First-principles data

Cs2NaInBr6 (space group Fm-3m) / G₀W₀@r²SCAN / calculated Eg,dir − Eg (G0W0, no excitonic effects): 0.00 eV
α-SrTa2O6 / G₀W₀@r²SCAN / calculated Eg,dir − Eg (G0W0, no excitonic effects): 0.00 eV
AlSeCl (space group Pnma) / G₀W₀@r²SCAN / calculated Eg,dir − Eg (G0W0, no excitonic effects): 0.12 eV
Li2TiSiO5 (space group P4/nmm) / G₀W₀@r²SCAN / calculated Eg,dir − Eg (G0W0, no excitonic effects): 0.35 eV
MgHfF6 (space group Fm-3m) / G₀W₀@r²SCAN / calculated Eg,dir − Eg (G0W0, no excitonic effects): 0.00 eV
CaO2 (space group Pa-3) / G₀W₀@r²SCAN / calculated Eg,dir − Eg (G0W0, no excitonic effects): 0.11 eV
rutile SnO2 (space group P42/mnm) / G₀W₀@r²SCAN / calculated Eg,dir − Eg (G0W0, no excitonic effects): 0.00 eV
CsSc(SH)4 (space group I-4) / G₀W₀@r²SCAN / calculated Eg,dir − Eg (G0W0, no excitonic effects): 0.20 eV
InReO4F2 (space group P1) / G₀W₀@r²SCAN / calculated Eg,dir − Eg (G0W0, no excitonic effects): 0.20 eV
AlCl3 (space group C2/m) / G₀W₀@r²SCAN / calculated Eg,dir − Eg (G0W0, no excitonic effects): 0.09 eV
SrBe2(PO4)2 (space group P-3) / G₀W₀@r²SCAN / calculated Eg,dir − Eg (G0W0, no excitonic effects): 0.33 eV
K2NiF4-type Sr2TiO4 / G₀W₀@r²SCAN / calculated Eg,dir − Eg (G0W0, no excitonic effects): 0.29 eV
Ga2(BO3)F3 (space group P31c) / G₀W₀@r²SCAN / calculated Eg,dir − Eg (G0W0, no excitonic effects): 0.13 eV
MgSiF6 (space group P312) / G₀W₀@r²SCAN / calculated Eg,dir − Eg (G0W0, no excitonic effects): 0.18 eV
cristobalite-type BPO4 (space group I-4) / G₀W₀@r²SCAN / calculated Eg,dir − Eg (G0W0, no excitonic effects): 0.26 eV
scheelite-type TlTcO4 / G₀W₀@r²SCAN / calculated Eg,dir − Eg (G0W0, no excitonic effects): 0.07 eV
BaB2O4 (space group P-1) / G₀W₀@r²SCAN / calculated Eg,dir − Eg (G0W0, no excitonic effects): 0.15 eV
Be(BF4)2 (space group I-42d) / G₀W₀@r²SCAN / calculated Eg,dir − Eg (G0W0, no excitonic effects): 0.05 eV
YH2Cl (space group Cmcm) / G₀W₀@r²SCAN / calculated Eg,dir − Eg (G0W0, no excitonic effects): 0.00 eV
Cs2AgInCl6 double perovskite (space group Fm-3m) / G₀W₀@r²SCAN / calculated Eg,dir − Eg (G0W0, no excitonic effects): 0.00 eV
KAl(SO4)2 (space group P-3m1) / G₀W₀@r²SCAN / calculated Eg,dir − Eg (G0W0, no excitonic effects): 0.02 eV
Ba3Hf2SnO9 (space group P-3m1) / G₀W₀@r²SCAN / calculated Eg,dir − Eg (G0W0, no excitonic effects): 0.22 eV
Ba3(BO3)P (space group R3m) / G₀W₀@r²SCAN / calculated Eg,dir − Eg (G0W0, no excitonic effects): 0.18 eV
K3Tb(PO4)2 (space group P2_1/m) / G₀W₀@r²SCAN (remark: 4f levels left out) / calculated Eg,dir − Eg (G0W0, no excitonic effects): 0.06 eV
Rb2S2 (space group Immm) / G₀W₀@r²SCAN / calculated Eg,dir − Eg (G0W0, no excitonic effects): 0.24 eV
Al2S3 (space group R-3c) / G₀W₀@r²SCAN / calculated Eg,dir − Eg (G0W0, no excitonic effects): 0.31 eV
TiNBr (space group Pca2_1) / G₀W₀@r²SCAN / calculated Eg,dir − Eg (G0W0, no excitonic effects): 0.02 eV
Ba(NH2)2 (space group I4_1/amd) / G₀W₀@r²SCAN / calculated Eg,dir − Eg (G0W0, no excitonic effects): 0.08 eV
CsCl-type CsBr / G₀W₀@r²SCAN / calculated Eg,dir − Eg (G0W0, no excitonic effects): 0.00 eV
BaCdS2 (space group Pnma) / G₀W₀@r²SCAN / calculated Eg,dir − Eg (G0W0, no excitonic effects): 0.00 eV
LiCuO (space group I4/mmm) / G₀W₀@r²SCAN / calculated Eg,dir − Eg (G0W0, no excitonic effects): 0.77 eV
K2HfS3 (space group Cmc2_1) / G₀W₀@r²SCAN / calculated Eg,dir − Eg (G0W0, no excitonic effects): 0.00 eV